DFT results

rhombohedral LaCuSe$_3$ [R-3c, No. 167] was studied in DFT-LDA, where its cell volume per atom equals 21.0 Å³ per atom. cubic Li$_2$ZnSi [F-43m, No. 216] was studied in mTASK, where its calculated energy band gap equals 1.27 eV. tetragonal Lu$_3$PdNi$_2$ [P4/mmm, No. 123] was studied in r2SCAN meta-GGA, where its average DOS within approximately ±0.2 eV of the Fermi level equals 0.538 states/eV per atom. rhombohedral Cd$_5$Zn$_2$Se$_3$Te$_4$ [R3m, No. 160] was studied in r2SCAN meta-GGA, where its unit cell dimension a equals 4.417 Å, its cell parameter along the c axis equals 75.88 Å, its density ρ equals 5.595 g/cc and its average nearest-neighbor distance ⟨d$_{NN}$⟩ equals 2.660 Å. FrLi3S2 [P-3m1] was studied in r2SCAN meta-GGA, where its m$_e$* equals 0.41 mₑ. Within DFT-LDA, orthorhombic Li$_2$InBS$_4$ [Fmm2, No. 42] (remark: doubtful: it includes the strain energy of another functional's geometry) is found to have a ΔE vs. I-4 order of 18.21 meV atom⁻¹. Within vdW-DF-cx, orthorhombic CeGa [Cmcm, No. 63] is found to have an average DOS within approximately ±0.2 eV of the Fermi level of 3.236 states/eV per atom, an average electron speed at the Fermi level of 0.714 10⁵ m/s, a spin polarization near the Fermi level of 71.37 % and a maximum atom-resolved spin moment of 0.713 μ_B. hexagonal cobalt mononitride [P6$_3$mc, No. 186] was studied in RPA@r2SCAN, where its E − E$_{ZB}$ equals 18.82 meV atom⁻¹. monoclinic Cd$_2$Bi$_2$O$_7$ [C2/m, No. 12] was studied in WC (remark: doubtful: it includes the strain energy of another functional's geometry), where its heat of formation equals -0.80 eV/atom. Within MACE-MPA-0 (machine-learned potential), triclinic Cd$_2$SnPbP$_3$As [P1, No. 1] is found to have a B$_0$ of 51 GPa. Within DFT-LDA, monoclinic Ba$_2$PbZr$_3$O$_9$ [C2, No. 5] is found to have a m$_e$* of 0.61 mₑ. W6TeS3 [Amm2] was studied in HSE06 hybrid DFT, where its average DOS within approximately ±0.2 eV of the Fermi level equals 0.547 states/eV per atom.